Computed values

* β-Ga2O3 (C2/m, #12), nitrogen incorporated on the oxygen sublattice neighboring a gallium vacancy (NO–VGa), net charge +4, Ga and O sites with coordination numbers 4 and 4 respectively, near-Cs geometry of C1 symmetry: HSE06 at r²SCAN's lattice ⟨d(N–O)⟩ over 3 O neighbors of the defect N 1.242 angstrom